Computed values

Crystal; Space group; Case; Method; Remark; Result
In3Al2GaN6; Cm, #8; -; PET-OMAD-S (machine-learned potential); -; bulk modulus 155 GPa
AuCu3-type LuGa3; -; neutral antisite gallium on the lutetium sublattice, 32-atom cell; r2SCAN; -; density of states within about 0.4 eV of the Fermi level 0.332 states/eV per atom
ordered Zr0.5Ti0.5O2 (100); I-4m2, #119; 5.9 Å film; LDA; -; ionization energy 7.03 eV
Hf4Ti2C3N3; C2/m, #12; substitutional boron impurity at the carbon site (next to 2 Hf and 4 Ti), 16.7% B; r2SCAN; -; density of states within about 0.4 eV of the Fermi level 0.232 states/eV per atom
In2Ga4PSb5; Pm, #6; substitutional mercury impurity at the indium site (next to 4 Sb), 1 in 4; SevenNet-0 (machine-learned potential); -; substitution energy 0.31 eV
Fe3CoPtNi; Amm2, #38; -; PBEsol; -; magnetic moment 1.77 μB per atom
ordered Ge1.5Si1.5N4; Pm, #6; substitutional oxygen impurity at the nitrogen site (site 4 of 8), 6.25% O; HSE06@PBE; -; "calculated widest gap near the Fermi level 2.218 eV; calculated gap between filled and empty levels 1.149 eV; net spin moment of the cell 1 μB; largest spin moment on one atom 0.200 μB"
HfSnS2Se2; Pm; sheet, 2 layers; PET-OMAD-S+D3(BJ) (machine-learned potential); -; cleavage energy 0.60 J/m²
ScGaAl2O6; R3, #146; neutral oxygen vacancy defect (site 1 of 2), 40-atom cell, from the pure elements; SevenNet-l3i5 (machine-learned potential); -; formation energy 6.66 eV
Mg2TiGeO6; R3, #146; neutral fluorine in an interstitial position, 40-atom cell, from the pure elements; PBE; -; formation energy 1.60 eV
Ca6Ge2SO; Fm-3m; -; PBE; -; "shear modulus (Hill average) 33.45 GPa; Young's modulus (Hill average) 81.13 GPa; highest zone-centre vibration of the computed cell 352.7 cm⁻¹; Poisson's ratio (Hill average) 0.213; longitudinal speed of sound in a polycrystal 5.617 km/s; transverse speed of sound in a polycrystal 3.393 km/s"
CoPtPd4Ni2; R3m, #160; -; LDA; -; "density of states within about 0.4 eV of the Fermi level 1.419 states/eV per atom; spin polarisation near the Fermi level -42.76 %; largest spin moment on one atom 1.885 μB"
PdNiGe2 (100); Pmn21, #31; 8.8 Å film; r2SCAN; -; surface energy 1.38 J/m²
ordered W0.5Mo0.5; -; film, in (001) orientation,, about 9 Å thick ({110} on the underlying cubic axes), with Ta for the outermost Mo; PBEsol; -; density of states within about 0.2 eV of the Fermi level 0.737 states/eV per atom
Ga3AsSb2; P3m1, #156; neutral antimony vacancy defect (site 1 of 2), 24-atom cell, from the pure elements; optB88-vdW; doubtful: it includes the strain energy of another functional's geometry; formation energy 2.20 eV
CuBiOTe; P4/nmm, #129; neutral antisite tellurium on the bismuth sublattice, 32-atom cell, from the pure elements; PET-MAD-S 1.6 (machine-learned potential); -; formation energy 2.32 eV